| Formula | Space group | Theory | Remark | Energy relative to the R-3m structure [meV/atom] |
|---|---|---|---|---|
| hexagonal titanium monosulphide | P-6m2 | r2SCAN meta-GGA | doubtful: it includes the strain energy of another functional's geometry | -142.3 |